Compound  Symmetry  System  Theory  Result
V2WCr3  Cmmm  (100) surface, 4.1 Å film  rMS-RPBEl  density of states within about 0.2 eV of the Fermi energy 1.408 states/eV per atom
LiH3N3C3O3Cl  R3m, rhombohedral  S_Cl, 1/4 substitution  optB88-vdW  total spin moment per cell 1 μ_B; largest atomic spin magnetic moment 0.506 μ_B
(101) Ti4FeNi surface  P4/mmm, tetragonal  film thickness 11.3 Å  r2SCAN+rVV10  density of states within about 0.2 eV of the Fermi energy 0.953 states/eV per atom
WRuGe2  Fm-3m, cubic  -  r2SCAN  density of states within about 0.2 eV of the Fermi energy 1.133 states/eV per atom; mean Fermi speed 3.557 10⁵ m/s
CaLa3Te4  Cmmm, orthorhombic  neutral Ca_La (site 1 of 2), supercell size: 32 atoms, reference: pure elements  r2SCAN  defect formation energy -0.15 eV
Na3TeF  Pm-3m, cubic  -  LDA  longitudinal wave velocity of the polycrystalline aggregate 4.337 km/s; transverse acoustic velocity v_T in polycrystalline form 2.572 km/s; θ_D from the mean sound velocity 317.7 K
SrW2O6  C2/m, monoclinic  neutral V_W, calculated in a cell of 27 atoms  HSE06  theoretical maximum bandgap in the neighbourhood of the Fermi energy 5.100 eV; theoretical occupied-unoccupied gap 5.100 eV
post-perovskite MgGeO3  Cmcm, orthorhombic  Fe_Ge, 1/6 substitution  PBEsol  total spin moment per cell 2 μ_B; largest atomic spin magnetic moment 1.590 μ_B